Simulation summary

- wurtzite zinc(II) sulfide: HSE06's gap, shifted by Allen-Heine-Cardona theory (r²SCAN) and a learned potential's expansion (of a structure that only it relaxed) renormalised energy gap at 300 K based on r2SCAN phonons 3.20 eV